{"compound": "wet-etch reaction in which aqueous OH⁻ breaks the Ge-Ge bond of germanium modeled as a GeH2(GeH3)-GeH3 cluster", "system": "direct mechanism with no adduct intermediate, 3 additional explicit waters, etchant concentration 1 mol/L", "method": "r²SCAN-D4/SMD//B3LYP-D4", "remark": "this method missed its lab check; the vibrations don't confirm a saddle", "free energy of the first transition state (Ge–O bond formation, Ge–Ge bond breaking and hydrogen transfer) with respect to the isolated reactants at 25 °C [kJ/mol]": 90.1}